DFT results

Q: What does r²SCAN with semicore states give for a Ga atom (bonded to 5 O at 1.86 to 2.03 Å) in amorphous phase of In-Ga-Zn-O with 2:1:1 cation stoichiometry (defect-free, melt-quenched sample 4) (remark: such values missed their lab check; a learned potential made the glass)?
A: The C_Q(⁷¹Ga) is -6.7 MHz.

Task: estimate the transition-state theory on r²SCAN+rVV10 result for the reaction [C2H2N3]H* + HfCl4 → [C2H2N3]HfCl3* + HCl at a full inhibitor layer of 1,2,4-triazole (bound by triazole → C2H3N3*; 3.8 per nm²) on clean (0001) surface of ruthenium (in-plane cell area 1.57 nm², pressure of the gas 10 Pa) (remark: not checked against measurements; from a constrained structure, not a true saddle; the true top may be higher; with estimated vibrations).
Answer: Arrhenius activation energy of the reaction from the adsorbed state at 250 °C 1.71 eV, log10 of the pre-exponential factor for the reaction from the adsorbed state in s⁻¹ at 250 °C 13.1, log10 of the rate constant from the adsorbed state in s⁻¹ at 250 °C -3.3 and log10 γ (γ = reaction probability per collision) at 250 °C 0.0

Q: What does scalar-relativistic r²SCAN give for an isolated Xe⁰–Xe⁰ atom pair (lowest electronic state found, unrestricted calculation)?
A: The expectation value of S² at a separation of 2.4 Å is 0.00, the expectation value of S² at a separation of 2.6 Å is 0.00, the expectation value of S² at a separation of 2.8 Å is 0.00, the expectation value of S² at a separation of 3 Å is 0.00, the expectation value of S² at a separation of 3.25 Å is 0.00 and the expectation value of S² at a separation of 3.5 Å is 0.00.

Q: What does a collision-limit estimate on ωB97M-V//PBE0-D3(BJ) give for the gas-phase reaction Nb(NtBu)(NH2)3 → Nb(NtBu)(NH2)2 + NH2 (remark: not checked against measurements)?
A: The upper limit of log10 k∞ (k∞ in s⁻¹) at 200 °C is -24.3, the upper limit of log10 k∞ (k∞ in s⁻¹) at 300 °C is -16.9 and the upper limit of log10 k∞ (k∞ in s⁻¹) at 400 °C is -11.6.

Task: estimate the r²SCAN on r²SCAN+rVV10 geometries result for a C atom (in C5MoO5; bonded to O and Mo; one of 5 alike) of reacted Mo(CO)6 (split into C5MoO5 (on Al and Ni) and CO (on Ni)) on bare NiAl(110) (coverage 1.08 per nm²) (remark: other products may be lower).
Answer: ground-state QTAIM charge of C 0.77 e, Bader atomic charge q(C) in the core-hole final state, hole charge counted 0.14 e, ΔN_Bader of the adsorbate (core-hole state minus ground state, overestimates charge transfer) 0.88 and range (max − min) of C 1s shifts over like atoms in the initial-state approximation 0.13 eV

Q: What does r²SCAN+rVV10 give for a Mo atom (in Cl2HMoO2; bonded to 2 O, H and 2 Cl, and to Ge of the surface) of reacted MoO2Cl2 (split into Cl2MoO (on Ge and H) and O (on Ge and Si)) on (100) surface of Si0.5Ge0.5 with each dimer capped by OH at silicon and H at germanium, the groups alternating sides along the row (areal coverage of 0.82 per square nanometer) (remark: one random arrangement of the alloy; other products may be lower)?
A: The vertical offset Δz from the highest non-H atom of the pre-adsorption surface is 0.4 Å.

Task: estimate the r2SCAN meta-GGA result for a nearest-neighbor Ge_Zr–Vac_O pair in m-zirconium oxide (-2 charge state, on the oxygen site with 3 zirconium neighbors between 2.05 and 2.16 Å) (remark: such values missed their lab check, which had only other elements).
Answer: ΔE_B(Zr 3d) w.r.t. perfect bulk (initial-state approx., 1 atom, 2.5 Å from defect center) -0.82 eV, ΔE_B(Zr 3d) w.r.t. perfect bulk (initial-state approx., 1 atom, 2.7 Å from defect center) -0.22 eV, ΔE_B(Zr 3d) w.r.t. perfect bulk (initial-state approx., 1 atom, 4.0 Å from defect center) -0.42 eV, ΔE_B(Zr 3d) w.r.t. perfect bulk (initial-state approx., 1 atom, 4.3 Å from defect center) -0.47 eV and ΔE_B(Zr 3d) w.r.t. perfect bulk (initial-state approx., 1 atom, 4.4 Å from defect center) -0.48 eV

Q: What does r²SCAN+rVV10 give for rs-AlN with 12.5 cation% Ca and 12.5 cation% Hf (zero stress, one Al36Ca6Hf6N48 special quasirandom structure (SQS))?
A: The effective coordination of N atoms is 5.4 and the average bond distance of N to its bonded neighbors is 2.085 Å.